DFT results

r²SCAN run on InCoLa₃ (R3̄c) finished: number of 5d electrons per lanthanum atom in filled states = 2.2, La 5d-band center vs. EF (occupied states) = -1.71 eV, number of 4f electrons per lanthanum atom in filled states = 0.2, La 4f-band center vs. EF (occupied states) = -1.39 eV, number of 3d electrons per cobalt atom in filled states = 7.9, Co 3d-band center vs. EF (occupied states) = -2.26 eV
r²SCAN run on ZnLa₃O₆ (Cmc2₁) finished: number of 2p electrons per oxygen atom in filled states = 4.8, O 2p-band center vs. EF (occupied states) = -1.43 eV
r²SCAN run on Sc5NiGa2 (Pbam) finished: number of 3d electrons per scandium atom in filled states = 1.8, Sc 3d-band center vs. EF (occupied states) = -1.55 eV, number of 3d electrons per nickel atom in filled states = 8.9, Ni 3d-band center vs. EF (occupied states) = -2.33 eV, number of 4s electrons per gallium atom in filled states = 1.3, Ga 4s-band center vs. EF (occupied states) = -6.40 eV
r²SCAN run on GaPtY₂ (P4/mmm) finished: number of 4p electrons per gallium atom in filled states = 2.3, Ga 4p-band center vs. EF (occupied states) = -2.13 eV
r²SCAN run on TlLi₄SbO₆ (C2) finished: number of 6s electrons per thallium atom in filled states = 0.8, centre of gravity of the occupied Tl 6s states with respect to the top of the valence band = -5.36 eV, number of 6p electrons per thallium atom in filled states = 0.8, centre of gravity of the occupied Tl 6p states with respect to the top of the valence band = -2.92 eV, number of 5s electrons per antimony atom in filled states = 0.7, centre of gravity of the occupied Sb 5s states with respect to the top of the valence band = -7.17 eV
r2SCAN+U run on PuRbF₅ (P1̄) finished: number of 4p electrons per rubidium atom in filled states = 6.0, centre of gravity of the occupied Rb 4p states with respect to the top of the valence band = -7.88 eV, number of 6d electrons per plutonium atom in filled states = 1.1, centre of gravity of the occupied Pu 6d states with respect to the top of the valence band = -3.84 eV, number of 5f electrons per plutonium atom in filled states = 4.6, centre of gravity of the occupied Pu 5f states with respect to the top of the valence band = -1.23 eV
r2SCAN+rVV10 run on In₂TlNaCl₄ (P2/m) finished: number of 6s electrons per thallium atom in filled states = 1.9, centre of gravity of the occupied Tl 6s states with respect to the top of the valence band = -4.43 eV, number of 6p electrons per thallium atom in filled states = 0.8, number of 5s electrons per indium atom in filled states = 1.9, centre of gravity of the occupied In 5s states with respect to the top of the valence band = -3.11 eV, number of 5p electrons per indium atom in filled states = 0.8
r²SCAN run on BaZn₂As₂O₈ (R3̄) finished: number of 5p electrons per barium atom in filled states = 6.0, centre of gravity of the occupied Ba 5p states with respect to the top of the valence band = -10.40 eV, number of 3d electrons per zinc atom in filled states = 9.9, centre of gravity of the occupied Zn 3d states with respect to the top of the valence band = -3.98 eV, number of 4s electrons per arsenic atom in filled states = 0.5, centre of gravity of the occupied As 4s states with respect to the top of the valence band = -8.50 eV
r2SCAN+U run on NiZnGe₂O₆ (P2₁/c) finished: number of 4p electrons per germanium atom in filled states = 1.0, centre of gravity of the occupied Ge 4p states with respect to the top of the valence band = -4.73 eV, number of 2p electrons per oxygen atom in filled states = 5.1, centre of gravity of the occupied O 2p states with respect to the top of the valence band = -3.09 eV
r2SCAN+U run on C-type VP₃O₉ finished: number of 3d electrons per vanadium atom in filled states = 3.0, centre of gravity of the occupied V 3d states with respect to the top of the valence band = -2.26 eV, number of 3p electrons per phosphorus atom in filled states = 1.0, centre of gravity of the occupied P 3p states with respect to the top of the valence band = -7.16 eV, number of 2p electrons per oxygen atom in filled states = 4.8, centre of gravity of the occupied O 2p states with respect to the top of the valence band = -4.71 eV
r²SCAN run on Nb10Si6C (P-31m) finished: number of 4d electrons per niobium atom in filled states = 4.3, Nb 4d-band center vs. EF (occupied states) = -2.89 eV, number of 3p electrons per silicon atom in filled states = 2.8, Si 3p-band center vs. EF (occupied states) = -3.77 eV, number of 2p electrons per carbon atom in filled states = 3.2, C 2p-band center vs. EF (occupied states) = -4.36 eV
r2SCAN+rVV10 run on Cd₂Ba₂O₂TeS (P3m1) finished: number of 5s electrons per tellurium atom in filled states = 1.9, centre of gravity of the occupied Te 5s states with respect to the top of the valence band = -10.66 eV, number of 5p electrons per tellurium atom in filled states = 5.2, centre of gravity of the occupied Te 5p states with respect to the top of the valence band = -1.96 eV, number of 3p electrons per sulfur atom in filled states = 5.2, centre of gravity of the occupied S 3p states with respect to the top of the valence band = -2.77 eV
r²SCAN run on InPt₃Sc₄ (P4/mmm) finished: number of 5p electrons per indium atom in filled states = 2.7, In 5p-band center vs. EF (occupied states) = -2.73 eV
r²SCAN run on Zn₂PdCa₈ (C2/m) finished: number of 4d electrons per palladium atom in filled states = 9.7, Pd 4d-band center vs. EF (occupied states) = -2.84 eV, number of 3d electrons per zinc atom in filled states = 10, Zn 3d-band center vs. EF (occupied states) = -7.04 eV
r2SCAN+rVV10 run on SnGeO₃ (R3̄) finished: number of 5s electrons per tin atom in filled states = 1.6, centre of gravity of the occupied Sn 5s states with respect to the top of the valence band = -4.67 eV, number of 5p electrons per tin atom in filled states = 1.2, centre of gravity of the occupied Sn 5p states with respect to the top of the valence band = -3.64 eV, number of 4s electrons per germanium atom in filled states = 0.6, centre of gravity of the occupied Ge 4s states with respect to the top of the valence band = -9.31 eV
r²SCAN run on PdRh₆Nb₅ (Immm) finished: number of 4d electrons per niobium atom in filled states = 4.1, Nb 4d-band center vs. EF (occupied states) = -2.61 eV, number of 4d electrons per rhodium atom in filled states = 8.2, Rh 4d-band center vs. EF (occupied states) = -2.94 eV, number of 4d electrons per palladium atom in filled states = 9.1, Pd 4d-band center vs. EF (occupied states) = -3.62 eV
r2SCAN+rVV10 run on C₁₃H₁₀N₄O₄ (P1̄) finished: number of 2p electrons per carbon atom in filled states = 2.7, centre of gravity of the occupied C 2p states with respect to the top of the valence band = -5.03 eV, number of 1s electrons per hydrogen atom in filled states = 0.7, centre of gravity of the occupied H 1s states with respect to the top of the valence band = -6.21 eV, number of 2p electrons per oxygen atom in filled states = 4.4, centre of gravity of the occupied O 2p states with respect to the top of the valence band = -3.57 eV
r²SCAN run on ZnPdBaSi₂ (I4̄m2) finished: number of 5p electrons per barium atom in filled states = 6.0, Ba 5p-band center vs. EF (occupied states) = -12.97 eV, number of 4d electrons per palladium atom in filled states = 9.4, Pd 4d-band center vs. EF (occupied states) = -3.22 eV, number of 3d electrons per zinc atom in filled states = 10, Zn 3d-band center vs. EF (occupied states) = -7.48 eV
r²SCAN run on TiTaCrIr (F-43m) finished: number of 5d electrons per iridium atom in filled states = 7.8, Ir 5d-band center vs. EF (occupied states) = -4.31 eV
r²SCAN run on La6Ru2RhAu (R3) finished: number of 5d electrons per lanthanum atom in filled states = 2.1, La 5d-band center vs. EF (occupied states) = -1.82 eV, number of 4f electrons per lanthanum atom in filled states = 0.2, La 4f-band center vs. EF (occupied states) = -1.71 eV, number of 4d electrons per ruthenium atom in filled states = 7.5, Ru 4d-band center vs. EF (occupied states) = -1.82 eV
r²SCAN run on Zn₃Pt₄Mn₂ (C2/m) finished: number of 3d electrons per manganese atom in filled states = 5.5, Mn 3d-band center vs. EF (occupied states) = -3.29 eV, number of 5d electrons per platinum atom in filled states = 9.2, Pt 5d-band center vs. EF (occupied states) = -3.53 eV, number of 3d electrons per zinc atom in filled states = 10, Zn 3d-band center vs. EF (occupied states) = -7.52 eV
r²SCAN run on GaRu₄Zr₂Sc (R3̄m) finished: number of 4s electrons per gallium atom in filled states = 1.1, Ga 4s-band center vs. EF (occupied states) = -7.06 eV, number of 4p electrons per gallium atom in filled states = 2.2, Ga 4p-band center vs. EF (occupied states) = -3.30 eV
r2SCAN+rVV10 run on AgLaSb₂ (P4/nmm) finished: number of 5d electrons per lanthanum atom in filled states = 2.2, La 5d-band center vs. EF (occupied states) = -2.45 eV, number of 4f electrons per lanthanum atom in filled states = 0.2, La 4f-band center vs. EF (occupied states) = -1.33 eV, number of 4d electrons per silver atom in filled states = 9.8, Ag 4d-band center vs. EF (occupied states) = -4.75 eV
r²SCAN run on Co₅Mn₂Ti (I4/mmm) finished: number of 3d electrons per titanium atom in filled states = 3.0, Ti 3d-band center vs. EF (occupied states) = -2.78 eV, number of 3d electrons per manganese atom in filled states = 5.7, Mn 3d-band center vs. EF (occupied states) = -2.39 eV, number of 3d electrons per cobalt atom in filled states = 7.8, Co 3d-band center vs. EF (occupied states) = -2.68 eV
r2SCAN+U run on YCeNa₂F₈ (I4̄m2) finished: number of 5d electrons per cerium atom in filled states = 0.9, centre of gravity of the occupied Ce 5d states with respect to the top of the valence band = -6.46 eV, number of 4f electrons per cerium atom in filled states = 1.2, centre of gravity of the occupied Ce 4f states with respect to the top of the valence band = -0.39 eV, number of 4d electrons per yttrium atom in filled states = 0.9, centre of gravity of the occupied Y 4d states with respect to the top of the valence band = -6.48 eV
r²SCAN run on NiMoAs (Pnma) finished: number of 4p electrons per arsenic atom in filled states = 3.6, As 4p-band center vs. EF (occupied states) = -5.70 eV
r²SCAN run on RhRuTaO6 (P42nm) finished: number of 4d electrons per rhodium atom in filled states = 7.2, centre of gravity of the occupied Rh 4d states with respect to the top of the valence band = -2.68 eV, number of 4d electrons per ruthenium atom in filled states = 5.9, centre of gravity of the occupied Ru 4d states with respect to the top of the valence band = -3.35 eV, number of 5d electrons per tantalum atom in filled states = 2.3, centre of gravity of the occupied Ta 5d states with respect to the top of the valence band = -5.45 eV
r²SCAN run on Sc₆GeTe₃S₂ (C2/m) finished: number of 5s electrons per tellurium atom in filled states = 1.7, Te 5s-band center vs. EF (occupied states) = -12.40 eV, number of 5p electrons per tellurium atom in filled states = 4.7, Te 5p-band center vs. EF (occupied states) = -3.99 eV, number of 3p electrons per sulfur atom in filled states = 4.8, S 3p-band center vs. EF (occupied states) = -5.54 eV
r²SCAN run on BaMoFeP2 (I-4m2) finished: number of 5p electrons per barium atom in filled states = 6.0, Ba 5p-band center vs. EF (occupied states) = -14.08 eV, number of 4d electrons per molybdenum atom in filled states = 5.6, Mo 4d-band center vs. EF (occupied states) = -2.85 eV, number of 3d electrons per iron atom in filled states = 6.8, Fe 3d-band center vs. EF (occupied states) = -2.78 eV
r²SCAN run on GaTa₄C₂ (Cmcm) finished: number of 2p electrons per carbon atom in filled states = 3.3, C 2p-band center vs. EF (occupied states) = -4.90 eV
r2SCAN+U run on NpRb₆O₆ (R3̄) finished: number of 2p electrons per oxygen atom in filled states = 5.0, centre of gravity of the occupied O 2p states with respect to the top of the valence band = -1.25 eV
r²SCAN run on CaVO₆P (P2₁/c) finished: number of 3d electrons per vanadium atom in filled states = 2.9, centre of gravity of the occupied V 3d states with respect to the top of the valence band = -3.38 eV, number of 3p electrons per phosphorus atom in filled states = 1.0, centre of gravity of the occupied P 3p states with respect to the top of the valence band = -5.03 eV, number of 2p electrons per oxygen atom in filled states = 4.9, centre of gravity of the occupied O 2p states with respect to the top of the valence band = -2.60 eV